Simulation summary

Formula; Space group; System; Theory; Remark; Base-10 logarithm of the solid solubility of helium at 100 °C in atoms per matrix atom; Base-10 logarithm of the solid solubility of helium at 400 °C in atoms per matrix atom; Base-10 logarithm of the solid solubility of helium at 800 °C in atoms per matrix atom
OsAl; Pm-3m; interstitial He, under 1 bar of He, if no compound forms; r2SCAN+rVV10 on rescaled r2SCAN geometries; not checked against measurements; -74.1; -43.7; -29.7